Calculated properties

The point defect O$_\text{i}$ in polar orthorhombic HfO$_2$ (space group Pca2$_1$) (net spin moment: 1 μB for charge +1, 0 μB for charge 0) was studied in DD-r2SCAN (remark: one charge is never the lowest (negative U); such values missed their lab check), where its 0 K emission peak width (FWHM) for capture of a CBM electron by the +1 charge state equals 0.57 eV. polar orthorhombic (Pca21) HfO2 with Eu on 18.8% of the cation sites and compensating vacancies on 4.69% of the O sites (stress-free, one quasi-random Hf26Eu6O61 cell) was studied in DFT (LDA) (remark: not checked against measurements; the polar phase is strongly distorted; a more distorted form of the stress-free polar phase is lower), where its a equals 5.176 Å, its lattice parameter b equals 5.083 Å and its cell parameter c equals 5.105 Å. interstitial Co in amorphous Zn$_2$SiO$_4$ (midgap Fermi level) was studied in r2SCAN+rVV10 on r2SCAN geometries (remark: not checked against measurements; a learned potential made the glass), where its lowest-energy charge state equals 2 e. Within DFT-r2SCAN, an additional C atom in a-MoN (not ZPE-corrected, mean across cells) (remark: not checked against measurements; a most stable site has a host atom moved to another place, and a lower one may have been missed; the glass itself settled at a saddle, which makes this unsure; leaves out a cell with no converged saddle; for H in metallic glasses such barriers are mostly above the measured ones; a learned potential made the glass) is found to have a diffusion activation energy of 3.18 eV. Within HSE06 ΔSCF on r2SCAN+rVV10 geometries, a C atom (bonded to 2 H and 2 C) of intact adsorbed Si(nPr)Cl3 on hydroxylated monoclinic ZrO$_2$(-111) surface (4.5 bridging OH/nm²) (surface coverage 0.75 nm⁻²) (remark: not checked against measurements; partly dissociated, with a bond stretched by over 18%; at best metastable, as a reacted form is lower; a bond of the surface opens) is found to have a core-level C 1s binding-energy shift (relative to C bonded to 2 H and 2 C in gaseous Si(nPr)Cl3) of -1.80 eV. Within HSE06 on r2SCAN geometries, a Zn atom (bonded to 4 O at 1.93 to 1.99 Å) in amorphous In-Ga-Zn-O (In:Ga:Zn = 1:1:4) (defect-free, melt-quenched sample 6) (remark: such values missed their lab check; a learned potential made the glass) is found to have a ⁶⁷Zn NMR quadrupolar coupling parameter C_Q of 12.0 MHz. the gas-phase protolysis TaHCl4 + H2 → TaH2Cl3 + HCl was studied in PBE0-D3(BJ)//ωB97X-D3(BJ) (remark: the same calculation in ωB97M-V missed its lab check on transition metals' reaction enthalpies), where its 298 K reaction enthalpy equals 133.0 kJ/mol. Within rev-vdW-DF2, the reaction Co(Me-amd)2* → Co(Me-amd)* + Me-amd* on Si-terminated CoSi2(111) precovered with 8.1 H per nm² (1.49 nm² cell, Me-amd: N,N'-dimethylacetamidinate) (remark: the layer has a lower arrangement that the search missed; the saddle has no imaginary mode on a rigid slab) is found to have a length of the breaking Co-N bond in the transition state of 2.56 Å, a net charge on the adsorbate at the saddle point (Bader partitioning) of -1.28 e and a ZPE correction to the forward barrier of 0.00 eV. Si$_2$H$_6$ adsorbate on tetragonal WSi$_2$(112) (Si termination) precovered with CO at 9.6 nm⁻² (surface cell area 1.24 nm²) was studied in r2SCAN+rVV10//rev-vdW-DF2 (remark: the same calculation in rev-vdW-DF2 missed its lab check on clean surfaces; the surface itself rearranges; the layer rearranges into a lower form than its reference; an adsorbed state may be short-lived; the layer has a lower arrangement that the search missed; the search may have missed a lower arrangement of the layer; may include a further rebuilding of the surface; the layer is metastable), where its binding energy to the surface (negative if bound) equals -0.43 eV and its change in E$_{ads}$ with respect to the pristine surface (positive = less strongly bound) equals -0.05 eV. Within ωB97M-V//ωB97X-D3(BJ), the protolytic elimination of HCl from WCl$_6$ + HBr to form WBrCl$_5$ in the gas phase (remark: this method missed its lab check on activation energies) is found to have a Δ‡H at 298 K (singlet PES, referenced to separated reactants) of 110.5 kJ/mol. Within DFT-HSE06, N on O's site next to N on O's site in MgO (space group Fm-3m) (charge +3, spin 1/2, about C2v symmetry, nucleus: O with 6 Mg at 2.08 to 2.20 Å, 3.03 Å from the atom with the most spin, mean of 4 alike) is found to have a principal component of A(¹⁷O) with the smallest absolute value of -2.01 MHz, a principal component of A(¹⁷O) with the second-largest magnitude of -2.15 MHz, a ¹⁷O principal hyperfine coupling constant (largest in magnitude) of -6.80 MHz and a core-polarisation term of the isotropic ¹⁷O HFCC of 0.96 MHz. Within ωB97X-D3(BJ), gaseous SbH2(OtBu)⁻ (doublet, anion of: (tert-butoxo)dihydridoantimony) is found to have a zero-point energy E$_{ZP}$ of 3.701 eV. A Zn atom (bonded to 4 O; 3.64 Å from the defect) at an O vacancy (charge +2; the missing O was bonded to 2 Ga and 1 Zn; nearest metals Zn at 2.0 Å, Ga at 2.4 Å, Ga at 3.0 Å, Zn at 3.5 Å and In at 3.6 Å) in amorphous In-Ga-Zn oxide (In:Ga:Zn = 1:4:1) was studied in DFT-r2SCAN (remark: such values missed their lab check; a learned potential made the glass), where its ⁶⁷Zn NMR quadrupolar coupling parameter C_Q equals 40.0 MHz and its η$_Q$ equals 0.47. Cl impurity at the hcp Ru (20-21)[1-210] symmetric tilt GB (dopant on Ru site, 4.18 dopant atoms/nm²) was studied in LAK + Landauer transport (remark: the same calculation in r2SCAN missed its lab check on pure metals' clean boundaries; the solute changed the boundary's structure; may not be converged), where its additional specific resistance due to the solute equals 0.243 fΩ m², its area-specific resistance equals 0.709 fΩ m², its average electron reflection coefficient equals 51.6 % and its G/A (Landauer) equals 0.7275 ×10¹⁵ S/m². Y$_\text{Hf}$–N$_\text{O}$ in ordered Hf$_{0.5}$Zr$_{0.5}$O$_2$ (space group Pc) (polar orthorhombic phase, Hf and Zr in alternate (001) planes, charge +3, spin 1/2, on the O site with 2 Hf and 1 Zr at a mean 2.11 Å, about C1 symmetry, nucleus: Hf with 7 O at 2.07 to 2.34 Å, 3.19 Å from the atom with the most spin) was studied in PBEsol on HSE06 geometries, where its atomic spin population (Voronoi partitioning) equals 0.009 electrons. Within ωB97M-V//ωB97X-D3(BJ), gaseous Pt(CO)2(py) (name: dicarbonyl(pyridine)platinum) (remark: not checked against measurements) is found to have a vertical ionization potential of 7.85 eV, an ionization energy (adiabatic) of 6.89 eV, a vertical EA of 0.15 eV, an adiabatic electron affinity (optimised anion fragmented but still loosely held together) of 0.63 eV and a vertical detachment energy (VDE) of the anion as a loosely bound fragment complex of 1.32 eV. A Zn atom (in C2H5Zn; bonded to C, and to 5 Cu of the surface) of the adsorbed product of the step ZnEt2 → ZnEt* + Et* on clean Cu(110) (surface coverage 0.93 nm⁻²) was studied in r2SCAN+rVV10 (remark: the product may have lower forms), where its interatomic distance between bonded Zn and C atoms equals 1.97 Å, its d$_{min}$(Zn_ads–Cu_surf) equals 2.45 Å, its longest adsorbate–surface Zn–Cu bond equals 2.58 Å and its height z (z = 0 at the top heavy atom of the adsorbate-free surface) equals 1.3 Å. the perovskite phase of NaTaO$_3$ (P-1 film in (110) orientation, strained 0% along both in-plane directions, a ≤ b in the pseudocubic basis) was studied in PBEsol on r2SCAN+rVV10 geometries (remark: not checked against measurements), where its mean Z*$_{aa}$(O) equals -3.12 e, its average Born effective charge of O along the b axis equals -3.14 e and its average dynamical effective charge of oxygen in the c direction equals -3.13 e. Within DD-r2SCAN + one-dimensional multiphonon theory with HSE06 coupling, the point defect Sr$_\text{Al}$ in AlN (net spin moment: 1 μB for charge 0, 0 μB for charge -1) (remark: from an extrapolated curve; depends on where the coupling is taken; such values missed their lab check badly, and real capture can be far faster) is found to have a hole trapping cross-section at 300 K, direct multiphonon mechanism, trap charge -1 before capture of 3.2e-16 cm². Within DFT-HSE06, the point defect Pt$_\text{Ga}$ in GaP (charge +1, spin 1, about Cs symmetry, nucleus: Pt with 4 P at 2.31 to 2.34 Å, part of the defect and with the most spin) (remark: transition-metal guests' couplings missed their lab check; the ground state is unsure; much of the isotropic part may be the PAW potential's error; the orbital term is left out, and may be large) is found to have an A$_{iso}$(¹⁹⁵Pt) of -535 MHz. A C atom (in CO; bonded to O, and to O and C of the surface) of reacted CO (turned into C2H3O (with CH3 from the slab, on O)) on α-cristobalite SiO$_2$(101) surface with 4.9 OCH$_3$ groups per nm² (surface coverage 0.61 nm⁻²) was studied in r2SCAN on r2SCAN+rVV10 geometries (remark: other products may be lower), where its ground-state QTAIM charge of C equals 1.60 e. A top Hf atom (originally bonded to 6 F) carrying 3 acac (the surface has 3 F fewer) on HfF4(-111) (1.78 nm² cell) was studied in r2SCAN+rVV10 (remark: a state may be metastable), where its Bader atomic charge of Hf equals 2.88 e, its Q$_{Bader}$(ligands, total) equals -1.77 e, its Δz of the Hf atom (positive outward) equals 0.05 Å, its minimum bond length of the Hf atom to the surface equals 2.14 Å and its remaining back-bond count of the Hf atom to the surface equals 4. Within rev-vdW-DF2, subsurface interstitial N under the Al-terminated Al3Ta(110) surface (the most weakly bound atom of an adsorbed layer of 4.3 N atoms/nm² (3 per cell), with the others left on the surface, most stable site up to 2.15 Å deep) is found to have a ν$_{min}$(N) (lowest of 3 modes, fixed host) of 377 cm⁻¹, an intermediate frequency among the three frozen-host vibrational modes of the nitrogen atom of 529 cm⁻¹ and a highest of the three vibrational frequencies of N (host atoms fixed) of 683 cm⁻¹. the reaction Al(CH3)ClI* → Al(CH3)I* + Cl* on Al/Cu-terminated θ-CuAl2(101) was studied in harmonic transition-state theory on r2SCAN+rVV10//rev-vdW-DF2 (remark: the same calculation in rev-vdW-DF2 missed its lab check on barriers), where its log10(k$_f$/s⁻¹) at 200 °C equals 12.1, its log10(k$_f$/s⁻¹) at 300 °C equals 12.2, its log10(k$_f$/s⁻¹) at 400 °C equals 12.3, its base-10 logarithm of the per-site reverse rate constant in s⁻¹ at 300 °C and unit coverages equals 11.8 and its log10 of the reaction probability per gas-surface collision at 300 °C equals 0.0. Within binary-encounter-Bethe (BEB) theory on G0W0 levels//ωB97X-D3(BJ), gaseous TaCl3(NH2) (name: amidotrichlorotantalum) (remark: not checked against measurements) is found to have a maximum total ionisation cross section by electron impact of 18.1 Å² and an electron impact energy at maximum σ$_{ion}$ of 69 eV. Within DFT-HSE06, a near-interfacial O_i defect in the Al$_2$O$_3$-on-4H-SiC(0001) structure (5.2 Å into the amorphous Al$_2$O$_3$ from interface 2, the C face, (000-1), of 4H-SiC against Al$_2$O$_3$, bonded to 2 Al at charge 0, bonded to 3 Al at charge -2) (remark: one site in one model; this method missed its lab check) is found to have an isotropic HFCC (17O) of the atom with the largest spin population, charge state -1 of -69.2 MHz. Within rev-vdW-DF2, the reaction AlH3(N(CH3)3)* → AlH3* + N(CH3)3* on Ir(111) precovered with 2.5 Me-amd per nm² (1.61 nm² cell, Me-amd: N,N'-dimethylacetamidinate) (remark: this method missed its lab check on clean surfaces' barriers; the barrier may be too high, as the path starts above the reactants' lowest state; the clean surface's cell may differ in width; the clean surface's value is doubtful) is found to have an E$_{TS}$(covered) − E$_{TS}$(clean), both relative to the gas phase of 0.72 eV. The reaction Si-N + HCl → Si-Cl + H-N of one molecule with one Si-N bond in amorphous phase of Si$_4$O$_5$N$_2$ (at the transition state, for one typical 1.71 Å Si–N bond, with the attacked Si bonded to 1 O and 3 N and the leaving N to 3 Si at 113° and 119° to the bond) was studied in r2SCAN+rVV10 (remark: a learned potential made the glass; the highest of 2 saddles; the attacked bond doesn't fully break), where its partial-Hessian imaginary frequency (remaining host atoms fixed) equals 909 cm⁻¹, its interatomic distance from the attacked Si center to the leaving-group N equals 1.79 Å, its internuclear distance r between the attacked silicon and the chlorine of the attacking molecule equals 3.01 Å, its d(Cl_molecule–H_transferred) equals 1.76 Å and its distance d(N–H) between the leaving and transferred atoms equals 1.24 Å. Within r2SCAN ΔSCF on r2SCAN+rVV10 geometries, a C atom (in C2H5N; bonded to 2 H and N, and to 2 Co of the surface) of the adsorbed product of the step NMe2* → MeN=CH2* + H* (earlier: NMe2 is adsorbed alone) on clean Co(0001) (surface coverage 1.19 nm⁻²) (remark: its lab check passed, but had no case like this; the product may have lower forms) is found to have a C 1s core-level binding energy (CLBE, Fermi-level reference, aligned to one measured peak) of 284.76 eV. The point defect Re$_\text{Sr}$ in cubic SrTiO$_3$ (space group Pm-3m) was studied in r2SCAN with HSE06 band edges (remark: an unsure finite-size correction; such peaks were too low in GaN), where its free-to-bound emission peak (radiative electron capture, initial q = +5) equals 0.95 eV. Within ωB97X-D3(BJ), the TS of the protolysis Nb(CH$_3$)$_3$Cl$_2$(g) + HCOOH(g) → Nb(HCOO)(CH$_3$)$_3$Cl(g) + HCl(g) (reaction path with spin multiplicity 1) is found to have a modulus of the imaginary frequency ω‡ of 231 cm⁻¹ and a net Hirshfeld charge on the first reactant moiety of 0.05 e. The point defect Ir$_\text{Mg}$ in orthorhombic ordered Mg$_{0.5}$Zn$_{0.5}$O (space group Pmc2$_1$) (alloy with ordered site occupancies) was studied in DFT-r2SCAN (remark: this charge state isn't settled), where its iridium Bader net charge at a total defect charge of -1 equals 0.33 e.